Computed values

Compound & Space group & System & Method & Remark & Result & lab value \\
\hline
TiReFeCo & P4mm & - & PET-OMat-S (machine-learned potential) & - & elastic constant C44 84.47 GPa; polycrystalline Poisson's ratio ν (Hill average) 0.362; longitudinal sound speed in the polycrystalline material 4.788 km/s; polycrystalline shear wave velocity 2.228 km/s; ΘD (elastic) 315.3 K & - \\
SrCdZnAs₂ & P3m1 & - & PET-OMAD-S (machine-learned potential) & - & heat of formation -0.6 eV/atom & - \\
K2SnTe3 & Cmce & (001) surface, 8.8 Å film & AM05 & - & electron affinity (EA) 3.7 eV & - \\
boron subarsenide (B₆As) & - & - & PBEsol & - & unit-cell edge length a 6.126 Å; cell length c 11.84 Å; ρ 3.620 g/cm^3; average nearest-neighbour interatomic distance 1.781 Å; shortest interatomic distance d_min 1.725 Å & a = 6.142, c = 11.892 Å (rhombohedral, hexagonal axes), density = 3.58 g/cm³ (rhombohedral) \\
CsAgF3 & I4/mcm & neutral Cs vacancy, 30-atom cell & r2SCAN & - & density of states within about 0.4 eV of the Fermi energy 0.220 states/eV per atom & - \\
Rb₅H₄Cl (001) surface & I4/mmm & 12.4 Å film & HSE06@PBE & - & calculated band gap Eg 3.6 eV & - \\
lithium orthogermanate (Li₄GeO₄) & Cmcm & v_Ge[0], 36-atom cell, from the pure elements & SevenNet-l3i5 (machine-learned potential) & - & energy of formation 12.0 eV & - \\
NiSn (010) surface & Pnma & 9.5 Å film & LDA & doubtful: it includes the strain energy of another functional's geometry & surface energy per unit area 1.6 J/m2 & - \\